{"formula": "monoclinic Mg3Cu2Ga4", "sg": "C2/m", "xc": "DFT (r2SCAN)", "mean Bader charge (Mg) [e]": 1.60, "mean Bader charge (Cu) [e]": -0.88, "mean Bader charge (Ga) [e]": -0.76}
{"formula": "orthorhombic YMg5Pt", "sg": "Cmcm", "xc": "DFT (r2SCAN)", "mean Bader charge (Y) [e]": 1.54, "mean Bader charge (Mg) [e]": 0.52, "mean Bader charge (Pt) [e]": -4.13}
{"formula": "Y5PdIn2", "sg": "Pbam", "xc": "DFT (r2SCAN)", "mean Bader charge (Y) [e]": 1.41, "mean Bader charge (Pd) [e]": -2.55, "mean Bader charge (In) [e]": -2.26}
{"formula": "triclinic C26H18N8O6", "sg": "P-1", "xc": "r2SCAN+rVV10", "mean Bader charge (C) [e]": 0.42, "mean Bader charge (H) [e]": 0.25, "mean Bader charge (O) [e]": -1.04, "mean Bader charge (N) [e]": -1.13}
{"formula": "tetragonal CaSeO4 (calcium selenate)", "sg": "I41/amd", "xc": "DFT (r2SCAN)", "mean Bader charge (Ca) [e]": 1.68, "mean Bader charge (Se) [e]": 3.01, "mean Bader charge (O) [e]": -1.17}
{"formula": "tetragonal MgIn2S4 (magnesium indium sulfide)", "sg": "I-42m", "xc": "r2SCAN+rVV10", "mean Bader charge (Mg) [e]": 1.67, "mean Bader charge (In) [e]": 1.33, "mean Bader charge (S) [e]": -1.08}
{"formula": "double hexagonal close-packed cerium", "sg": "P63/mmc", "xc": "DFT (r2SCAN)", "mean Bader charge (Ce) [e]": 0.00}
{"formula": "monoclinic Cs2Rb2RhO4", "sg": "C2/m", "xc": "DFT (r2SCAN)", "mean Bader charge (Cs) [e]": 0.81, "mean Bader charge (Rb) [e]": 0.83, "mean Bader charge (Rh) [e]": 1.26, "mean Bader charge (O) [e]": -1.13}
{"formula": "monoclinic NH4SbO2", "sg": "P21/c", "xc": "r2SCAN+rVV10", "mean Bader charge (N) [e]": -1.27, "mean Bader charge (H) [e]": 0.50, "mean Bader charge (Sb) [e]": 1.85, "mean Bader charge (O) [e]": -1.30}
{"formula": "tetragonal Sr2YAg", "sg": "P4mm", "xc": "DFT (r2SCAN)", "mean Bader charge (Sr) [e]": 0.75, "mean Bader charge (Y) [e]": 0.53, "mean Bader charge (Ag) [e]": -2.04}
{"formula": "orthorhombic Cu(O2)(SeO3)", "sg": "P212121", "xc": "DFT (r2SCAN)", "mean Bader charge (Cu) [e]": 1.24, "mean Bader charge (Se) [e]": 2.08, "mean Bader charge (O) [e]": -0.66}
{"formula": "RbTe3O6F", "sg": "R-3", "xc": "DFT (r2SCAN)", "mean Bader charge (Rb) [e]": 0.89, "mean Bader charge (Te) [e]": 2.43, "mean Bader charge (O) [e]": -1.23, "mean Bader charge (F) [e]": -0.80}
{"formula": "monoclinic Fe2AsI8", "sg": "Cm", "xc": "r2SCAN+U+rVV10", "mean Bader charge (Fe) [e]": 1.07, "mean Bader charge (As) [e]": 0.64, "mean Bader charge (I) [e]": -0.35}
{"formula": "tetragonal Mg6PdZn", "sg": "I4/mmm", "xc": "DFT (r2SCAN)", "mean Bader charge (Mg) [e]": 0.82, "mean Bader charge (Pd) [e]": -3.15, "mean Bader charge (Zn) [e]": -1.80}
{"formula": "monoclinic C4H14Br2N2O", "sg": "C2/c", "xc": "r2SCAN+rVV10", "mean Bader charge (C) [e]": 0.27, "mean Bader charge (H) [e]": 0.27, "mean Bader charge (O) [e]": -1.22, "mean Bader charge (N) [e]": -1.10, "mean Bader charge (Br) [e]": -0.74}
{"formula": "NbV2Ru", "sg": "P4/mmm", "xc": "DFT (r2SCAN)", "mean Bader charge (Nb) [e]": 0.15, "mean Bader charge (V) [e]": 0.68, "mean Bader charge (Ru) [e]": -1.52}
{"formula": "triclinic Ca2ZrTiSi2O10", "sg": "P-1", "xc": "DFT (r2SCAN)", "mean Bader charge (Ca) [e]": 1.64, "mean Bader charge (Zr) [e]": 2.74, "mean Bader charge (Ti) [e]": 2.39, "mean Bader charge (Si) [e]": 3.31, "mean Bader charge (O) [e]": -1.50}
{"formula": "tetragonal InRuSbO6", "sg": "P42nm", "xc": "DFT (r2SCAN)", "mean Bader charge (In) [e]": 2.04, "mean Bader charge (Ru) [e]": 1.95, "mean Bader charge (Sb) [e]": 3.03, "mean Bader charge (O) [e]": -1.17}
{"formula": "triclinic C13H11FeN2O9", "sg": "P-1", "xc": "r2SCAN+rVV10", "mean Bader charge (N) [e]": -1.06, "mean Bader charge (H) [e]": 0.33, "mean Bader charge (Fe) [e]": 1.91, "mean Bader charge (C) [e]": 0.56, "mean Bader charge (O) [e]": -1.19}
{"formula": "BaPd6Ga12", "sg": "R-3m", "xc": "DFT (r2SCAN)", "mean Bader charge (Ba) [e]": 1.26, "mean Bader charge (Pd) [e]": -0.75, "mean Bader charge (Ga) [e]": 0.27}
{"formula": "monoclinic LaTaO4 (lanthanum tantalate)", "sg": "P2/c", "xc": "DFT (r2SCAN)", "mean Bader charge (La) [e]": 2.23, "mean Bader charge (Ta) [e]": 2.95, "mean Bader charge (O) [e]": -1.30}
{"formula": "Yb2IrGe2", "sg": "C2/m", "xc": "DFT (r2SCAN)", "mean Bader charge (Yb) [e]": 1.44, "mean Bader charge (Ir) [e]": -1.48, "mean Bader charge (Ge) [e]": -0.70}
{"formula": "orthorhombic Y3MnS6", "sg": "Cmc21", "xc": "DFT (r2SCAN)", "mean Bader charge (Y) [e]": 2.04, "mean Bader charge (Mn) [e]": 1.26, "mean Bader charge (S) [e]": -1.23}
{"formula": "rhombohedral ZnTe6O13", "sg": "R-3", "xc": "DFT (r2SCAN)", "mean Bader charge (Zn) [e]": 1.45, "mean Bader charge (Te) [e]": 2.43, "mean Bader charge (O) [e]": -1.23}
{"formula": "cubic Y12Ni6Pt", "sg": "Im-3", "xc": "DFT (r2SCAN)", "mean Bader charge (Y) [e]": 1.25, "mean Bader charge (Ni) [e]": -1.79, "mean Bader charge (Pt) [e]": -2.91}
{"formula": "orthorhombic CsLiNp2Se4", "sg": "Cmcm", "xc": "r2SCAN+rVV10", "mean Bader charge (Cs) [e]": 0.78, "mean Bader charge (Li) [e]": 0.87, "mean Bader charge (Np) [e]": 1.79, "mean Bader charge (Se) [e]": -1.31}
{"formula": "La2TeO6", "sg": "P212121", "xc": "DFT (r2SCAN)", "mean Bader charge (La) [e]": 2.23, "mean Bader charge (Te) [e]": 3.41, "mean Bader charge (O) [e]": -1.31}
{"formula": "tetragonal Y2CoZnC", "sg": "P4/mmm", "xc": "DFT (r2SCAN)", "mean Bader charge (Y) [e]": 1.65, "mean Bader charge (Co) [e]": -0.29, "mean Bader charge (Zn) [e]": -1.31, "mean Bader charge (C) [e]": -1.69}
{"formula": "monoclinic Ti6VNi5", "sg": "P2/m", "xc": "DFT (r2SCAN)", "mean Bader charge (Ti) [e]": 1.20, "mean Bader charge (V) [e]": -0.08, "mean Bader charge (Ni) [e]": -1.42}
{"formula": "Ba5InGe2", "sg": "I4/mcm", "xc": "DFT (r2SCAN)", "mean Bader charge (Ba) [e]": 1.05, "mean Bader charge (In) [e]": -1.98, "mean Bader charge (Ge) [e]": -1.64}
{"formula": "cubic Ni6PtSb", "sg": "Fm-3m", "xc": "DFT (r2SCAN)", "mean Bader charge (Ni) [e]": 0.06, "mean Bader charge (Pt) [e]": -0.68, "mean Bader charge (Sb) [e]": 0.30}
{"formula": "monoclinic Sc2Pd4Zn3", "sg": "C2/m", "xc": "DFT (r2SCAN)", "mean Bader charge (Sc) [e]": 1.60, "mean Bader charge (Pd) [e]": -0.86, "mean Bader charge (Zn) [e]": 0.08}